Simulation summary

We ran B3LYP-D4/C-PCM with no outer waters on [Ce(C6H6O7)(H2O)6]+ (solvent: water) (capped square antiprismatic, doublet, ligand bound by 1 alcohol OH and 2 carboxyl O, protonated at carboxyl O and coordinated alcohol O; ligand, in any protonation state: citrate) and found that its bond distance d(O–H) for the H with the most positive atomic charge is 0.978 Å, its zero-point vibrational energy is 712.7 kJ/mol and its coordination number of Ce is 9. When [Ta(C7H4O3)(OH)3(H2O)] in water (distorted octahedral, singlet, ligand bound by 1 carboxyl O and 1 phenolic O; ligand, in any protonation state: salicylate) is calculated with B3LYP-D4/C-PCM with no outer waters, the bond distance d(O–H) for the H with the most positive atomic charge is 0.972 Å, the zero-point vibrational energy is 417.6 kJ/mol and the coordination number of Ta is 6. We ran B3LYP-D4/C-PCM with no outer waters on [Mn(C6H5O2)(H2O)4]+ (solvent: water) (octahedral, sextet, ligand bound by 1 phenolic O and 1 phenolic OH, protonated at coordinated phenolic O; ligand, in any protonation state: catecholate) and found that its bond distance d(O–H) for the H with the most positive atomic charge is 0.971 Å, its zero-point vibrational energy is 505.6 kJ/mol and its coordination number of Mn is 6. When aqueous [In(C5H8NO2)(H2O)4]²⁺ (octahedral, singlet, ligand bound by 1 amine N and 1 carboxyl O; ligand, in any protonation state: L-prolinate) is calculated with B3LYP-D4/C-PCM with no outer waters, the bond distance d(O–H) for the H with the most positive atomic charge is 0.974 Å, the zero-point vibrational energy is 615.1 kJ/mol and the coordination number of In is 6. We ran B3LYP-D4/C-PCM with no outer waters on [Cu(C6H8N3O2)(H2O)] in water (distorted trigonal planar, singlet, ligand bound by 1 amine N and 1 ring N, protonated at ring N; ligand, in any protonation state: L-histidinate) and found that its bond distance d(O–H) for the H with the most positive atomic charge is 0.971 Å, its zero-point vibrational energy is 457.9 kJ/mol and its coordination number of Cu is 3. We ran B3LYP-D4/C-PCM with no outer waters on the aqueous species WCl2(OH)4²⁻ (octahedral, triplet) and found that its bond distance d(O–H) for the H with the most positive atomic charge is 0.969 Å, its zero-point vibrational energy is 139.8 kJ/mol and its coordination number of W is 6. When [Ce(C2H5O7P2)(OH)(H2O)4] in water (dodecahedral, singlet, ligand bound by 3 phosphoryl O, protonated at alcohol O and phosphoryl O; ligand, in any protonation state: 1-hydroxyethane-1,1-diphosphonate) is calculated with B3LYP-D4/C-PCM with no outer waters, the bond distance d(O–H) for the H with the most positive atomic charge is 0.971 Å, the zero-point vibrational energy is 535.5 kJ/mol and the coordination number of Ce is 8. We ran B3LYP-D4/C-PCM with no outer waters on [Pt(CH2N5)(OH)(H2O)2] in water (square planar, singlet, ligand bound by 1 ring N; ligand, in any protonation state: 5-aminotetrazolate) and found that its bond distance d(O–H) for the H with the most positive atomic charge is 0.974 Å, its zero-point vibrational energy is 310.1 kJ/mol and its coordination number of Pt is 4. When aqueous [Ge(H3SiO4)2(OH)4]²⁻ (octahedral, singlet, ligand bound by 2 O, protonated at O ×6; ligand, in any protonation state: silicate) is calculated with B3LYP-D4/C-PCM with no outer waters, the bond distance d(O–H) for the H with the most positive atomic charge is 0.968 Å, the zero-point vibrational energy is 396.9 kJ/mol and the coordination number of Ge is 6. When aqueous [Hf(C8H4O4)(OH)2(H2O)3] (distorted pentagonal bipyramidal, singlet, ligand bound by 2 carboxyl O; ligand, in any protonation state: phthalate) is calculated with B3LYP-D4/C-PCM with no outer waters, the bond distance d(O–H) for the H with the most positive atomic charge is 0.971 Å, the zero-point vibrational energy is 541.5 kJ/mol and the coordination number of Hf is 7. When [ReO3(H2PO4)(H2O)2] in water (distorted octahedral, singlet, ligand bound by 1 phosphoryl O, protonated at phosphoryl O ×2; ligand, in any protonation state: phosphate) is calculated with B3LYP-D4/C-PCM with no outer waters, the bond distance d(O–H) for the H with the most positive atomic charge is 0.975 Å, the zero-point vibrational energy is 262.8 kJ/mol and the coordination number of Re is 6. When Ga(C6H5N3)2(H2O)4³⁺ (aq) (octahedral, singlet, ligand bound by 2 ring N, protonated at ring N ×2; ligand, in any protonation state: benzotriazole) is calculated with B3LYP-D4/C-PCM with no outer waters, the bond distance d(O–H) for the H with the most positive atomic charge is 0.974 Å, the zero-point vibrational energy is 839.8 kJ/mol and the coordination number of Ga is 6. When [Te(C6H4O2)(OH)2] in water (seesaw, singlet, ligand bound by 2 phenolic O; ligand, in any protonation state: catecholate) is calculated with B3LYP-D4/C-PCM with no outer waters, the bond distance d(O–H) for the H with the most positive atomic charge is 0.976 Å, the zero-point vibrational energy is 297.2 kJ/mol and the coordination number of Te is 4. We ran B3LYP-D4/C-PCM with no outer waters on the aqueous species Ge(C9H6NO)(OH)5²⁻ (octahedral, singlet, ligand bound by 1 phenolic O; ligand, in any protonation state: 8-hydroxyquinolinate) and found that its bond distance d(O–H) for the H with the most positive atomic charge is 0.967 Å, its zero-point vibrational energy is 515.7 kJ/mol and its coordination number of Ge is 6. When [Pd(C5H7O2)(OH)(H2O)] in water (square planar, singlet, ligand bound by 2 carbonyl O; ligand, in any protonation state: acetylacetonate) is calculated with B3LYP-D4/C-PCM with no outer waters, the bond distance d(O–H) for the H with the most positive atomic charge is 0.973 Å, the zero-point vibrational energy is 394.0 kJ/mol and the coordination number of Pd is 4. We ran B3LYP-D4/C-PCM with no outer waters on the aqueous species WF(OH)5²⁻ (octahedral, triplet) and found that its bond distance d(O–H) for the H with the most positive atomic charge is 0.970 Å, its zero-point vibrational energy is 169.4 kJ/mol and its coordination number of W is 6.